DFT results

We ran VASP (PBEsol with hybrid band edges) on a 4H-SiC crystal grown in hydrogen (10^−1 bar, 1725 °C, anion share 0.9) with Al incorporated at 10^20.5 cm⁻³ (remark: hydrogen from H2 or its compound with the anion, whichever gives it the lower chemical potential) and found that its log10 of the holes per cm³ is 17.65, its acceptor level is 0.354 eV and its supersaturation is 0.520 eV.